DFT results

At the PBE level, CoNi6Al in P4/mmm shows a volume per atom of 11 Å³ per atom.
According to r²SCAN+rVV10, MgGe2SnO5 in P3m1 has a volume per atom of 15 Å³ per atom.
According to PBEsol+D3(BJ), Cd4STe3 in P-4m2 has a calculated direct band gap of 0.399 eV.
According to r2SCAN, La2Y2Sc2O9 in P3m1 (cell parameters taken from La2Y2Lu2O9) has an effective mass of electrons of 1.55 m_0.
At the SevenNet-0 (machine-learned potential) level, Ti2CoPtSi2 in P21/m shows a frequency of the lowest Γ-point optical mode (negative values denote imaginary frequencies) of 80.31 cm-1.
According to r2SCAN, MnFeTiO5 in Cm has a largest local magnetic moment (spin contribution) of 3.735 μ_B.
At the LDA level, cubic lanthanum aluminate ((001)-plane biaxial strain: +1.6%) shows a strain-induced change in total energy of 6.689 meV atom⁻¹ and a direction-averaged in-plane stress σip (positive for tension) of 6.336 GPa.
At the PET-OMat-S (machine-learned potential) level, Ta2NbN3 in P-6 shows a C44 of 188.4 GPa.
At the PET-OMat-S+D3(BJ) (machine-learned potential) level, AlBN2 in P-6m2 shows a volume per atom of 13 Å³ per atom.
According to r2SCAN, B11 TiCu (remark: doubtful: it includes the strain energy of another functional's geometry) has a ΔE relative to the CuPt-type structure of -296.9 meV atom⁻¹.
At the PBE level, Ba3HfPb2O9 in Amm2 shows an effective mass of electrons of 0.17 m_0.
According to LDA (VWN), InGaPAs in R3m (under uniaxial strain of +1.5% in the [0001] direction, other dimensions fixed) has a calculated E_gap of 0.0 eV.